* underdense amorphous InGaZnO₄ of density 4.75 g/cm³, Zn atom (neighbours O at 1.87, 1.94, 2.00 and 2.11 Å; nearest metal Ga at 2.88 Å), pristine structure from quench run 3: LAK ΔSCF on r²SCAN geometries (remark: not checked against measurements; a learned potential made the glass) Zn 2p core-level binding energy shift relative to the Zn average in the defect-free film -0.04 eV
* single Ru adatom on W(110) with Mo in a quarter of its top layer: DFT-PBEsol (remark: not checked against measurements; the added element's arrangement is assumed) hopping barrier along the easiest diffusion direction 0.974 eV
* Ge-O bond breaking by H₃PO₄(aq) in GeO₂ modeled as a Ge(OH)₂F-OGe(OH)₃ cluster, plus 3 explicit H2O, etchant conc. 1 M, proceeding associatively: ωB97M-V/SMD//B3LYP-D4 (remark: this method missed its lab check) gas-phase electronic component of the free-energy barrier at 25 °C 71.7 kJ/mol, implicit solvation contribution to the free energy barrier at 25 °C -24.0 kJ/mol, zero-point energy contribution to the Gibbs free energy of activation at 25 °C -2.3 kJ/mol, thermal enthalpy term ΔH‡_therm of the Gibbs energy of activation at 25 °C -0.1 kJ/mol, entropic barrier −TΔS‡ at 25 °C -1.0 kJ/mol
* single gas-phase pair of neutral Na and Cr atoms, lowest electronic state identified: scalar-relativistic r²SCAN energy of the next electron configuration found above the lowest at 1.3 Å separation 0.89 eV, energy of the next electron configuration found above the lowest at 1.8 Å separation 0.98 eV, energy of the next electron configuration found above the lowest at 2 Å separation 0.88 eV, energy of the next electron configuration found above the lowest at 2.2 Å separation 0.81 eV, energy of the next electron configuration found above the lowest at 2.4 Å separation 0.75 eV, energy of the next electron configuration found above the lowest at 2.6 Å separation 0.68 eV
* Mo(N(CH3)2)4 adsorbed on Mo/N-terminated β-Mo2N(001): r²SCAN+rVV10//rev-vdW-DF2 (remark: the same calculation in rev-vdW-DF2 missed its lab check; may include the slab's own magnetism) adsorbate binding energy (negative = attractive) -4.87 eV, formation energy w.r.t. Mo(s) + CH₄(g) + NH₃(g) + H₂(g) 5.37 eV
* reaction Ru(chd)* → Ru(cyclo[CH2CHCHCHCHCH])* + H* on Al-terminated RuAl(100), chd: 1,3-cyclohexadiene: rev-vdW-DF2 (remark: this method puts whole depositions too far uphill) reaction energy relative to isolated adsorbed species, without coadsorbate interactions 0.25 eV
* perovskite SrTiO3 with 4 Ca for Sr in 8 formula units, one quasi-random cell, (001) film at -3% biaxial strain, space group P42mc, pseudocubic axes a ≤ b: DFT (LDA) (remark: the same calculation in PBEsol on the r2SCAN+rVV10 structure missed its lab check; for one orientation of the dopants) optical dielectric constant along the a axis 5.86, high-frequency relative permittivity ε∞ in the b direction 5.86, electronic (ion-clamped) permittivity along c 5.14
* dissociative attachment process e + SbHBr → Br⁻ + SbH in the gas phase: ωB97M-V//ωB97X-D3(BJ) (remark: not checked against measurements) 0 K thermochemical threshold energy -0.66 eV
* cyclo[C(CHC)CH(O)CHCHCHCH]* on Ru(10-11): RPBE//rev-vdW-DF2 (remark: the same calculation in rev-vdW-DF2 missed its lab check) reaction energy to form it from the gases CH₄, H₂O and H₂ 9.79 eV
* Zn(C₂H₅)(acac)/Rh(111) adsorption system, acac: acetylacetonate: detailed balance with unit sticking on r²SCAN+rVV10//rev-vdW-DF2 (remark: the same calculation in rev-vdW-DF2 missed its lab check on binding energies; the slab's lower magnetic state isn't used) log10 k_des (s⁻¹) at 200 °C -12.3, log10 k_des (s⁻¹) at 300 °C -6.7, log10 k_des (s⁻¹) at 400 °C -2.7
* 4H-SiC (P63mc), Na on Si's site, 4H polytype, quasi-cubic (k) Si site, neutral, 3 unpaired electrons, 1e20 defects/cm³: PBEsol (partly with r²SCAN force constants) + T-matrix and Boltzmann transport (remark: the same calculation in r2SCAN missed its lab check; leaves out scattering by the defect's spin or reorientation; the change in the bonds probably reaches beyond the atoms calculated; from a small supercell, whose images affect the defect strongly) in-plane (⊥ c) lattice thermal conductivity at 300 K 174 W/m·K, κph(300 K) along c 154 W/m·K
* amorphous In-Ga-Zn oxide (In:Ga:Zn = 5:1:3), O atom (bonded to 2 In and 1 Ga; 3.67 Å from the defect) at interstitial H (charge +1; as a hydroxyl; nearest metals Zn at 2.4 Å, In at 2.5 Å, In at 2.8 Å, In at 3.0 Å and In at 3.1 Å): DFT-r2SCAN (remark: not checked against measurements; a learned potential made the glass; without the cell's charged background, about 0.2 eV higher per unit of positive charge; with the core hole its sign may differ) ΔEB(O 1s, initial state) with respect to the pristine-film O average -0.14 eV, initial-state ΔBE(O 1s) vs. the same atom without the defect -0.30 eV